{"compound": "Sn", "space_group": "I41/amd", "system": "white-tin-type structure, in shear on (010) along [001], other stresses relaxed", "method": "RPBE", "remark": "the same calculation in r2SCAN missed its lab check; so low a stress is rough, and there may be a later peak; the functionals may not fail in the same way; the crystal gives way abruptly", "ideal shear strength (first maximum of the true stress) [GPa]": 0.72}
{"compound": "cubic GaP", "space_group": "F4̄3m, cubic", "system": "sheared along [1̄1̄2] on (111), cell otherwise free to relax", "method": "r2SCAN meta-GGA", "remark": "this method missed its lab check", "ideal shear strength (first maximum of the true stress) [GPa]": 14.1, "ideal-strength-to-shear-modulus ratio": 0.297}
{"compound": "hexagonal SiC", "space_group": "P6₃mc, hexagonal", "system": "WZ, (0001)[21̄1̄0] shear loading, other σ_ij = 0", "method": "r2SCAN meta-GGA", "remark": "this method missed its lab check", "ideal shear strength (first maximum of the true stress) [GPa]": 35.7, "ideal-strength-to-shear-modulus ratio": 0.215}
{"compound": "orthorhombic Si₂N₂O", "space_group": "Cmc2₁, orthorhombic", "system": "sinoite, axes with c < b < a, shearing (001) in [010], with the rest of the stress tensor relaxed", "method": "r2SCAN meta-GGA", "remark": "this method missed its lab check", "ideal shear strength (first maximum of the true stress) [GPa]": 24.7, "ideal-strength-to-shear-modulus ratio": 0.169}
{"compound": "cubic AlAs", "space_group": "F4̄3m, cubic", "system": "sheared along [001] on (110), cell otherwise free to relax", "method": "RPBE", "remark": "the same calculation in r2SCAN missed its lab check; the crystal gives way abruptly", "ideal shear strength (first maximum of the true stress) [GPa]": 13.0}